AM05 run on Cl2 H4 Lu1 S4 Y1 (space group #6) finished: energy of mixing from LuH2S2Cl and YH2S2Cl in the P21/m structure = 0.935 meV/atom